Calculations on Ni₃RhPt₂ (P4/mmm) with r²SCAN yield a lightness (L*) of 87, a CIE a* of 1, a colour coordinate b* of 3 and a metric chroma C*_ab of 3.